r²SCAN gives tetragonal Y5Mg4Ru4 in I4/m a reflectance (450 nm) of 58 %, a reflectance (550 nm) of 58 %, a reflectance (633 nm) of 61 % and a reflectance (650 nm) of 62 %.